InGaN2(010) [wurtzite (10-10)] on top of ZnO(10-10)
functional: r²SCAN+rVV10 with HSE06 band edges
valence offset (film less substrate): 1.02 eV
conduction offset (film less substrate): 0.0939 eV

Fm-3m KF(100) on I-43m Li3NbO4(100)
functional: r²SCAN+rVV10 with HSE06 band edges
valence offset (film less substrate): -1.76 eV
conduction offset (film less substrate): 1.16 eV

AgBr(100) on top of BaZnF4(010), fit 2
functional: r²SCAN+rVV10 with HSE06 band edges
valence offset (film less substrate): 3.38 eV
conduction offset (film less substrate): -1.84 eV

AgCl(100) on top of MgB7(010)
functional: r²SCAN+rVV10 with HSE06 band edges
valence offset (film less substrate): -1.20 eV
conduction offset (film less substrate): -0.993 eV

Fm-3m LiBr(110) on Fm-3m Mg2Sn(110)
functional: r²SCAN+rVV10 with HSE06 band edges
valence offset (film less substrate): -4.42 eV
conduction offset (film less substrate): 1.67 eV

PbTe(100) on top of PbS(100)
functional: r²SCAN+rVV10 with HSE06 band edges
valence offset (film less substrate): -0.192 eV
conduction offset (film less substrate): -0.251 eV
expt.: the interface of PbS with PbTe: valence band offset 0.32 eV (PbS's edge is the higher, film, superlattice, derived from fitted carrier densities, magnetic-field-dependent Hall effect)

NaCl(100) on top of InVO4(011)
functional: r²SCAN+rVV10 with HSE06 band edges
valence offset (film less substrate): 0.123 eV
conduction offset (film less substrate): 2.16 eV

K2Te(111) on top of Ba3As2O8(0001)
functional: r²SCAN+rVV10 with HSE06 band edges
valence offset (film less substrate): 2.94 eV
conduction offset (film less substrate): -0.553 eV